MACE-MPA-0 (machine-learned potential) predicts that the (010) facet of iron hafnium silicide Fe$_{2}$Hf$_{3}$Si$_{4}$ (C2/m, no. 12) (thickness t = 3.9 Å) has a surface formation energy of 2.03 J m-2.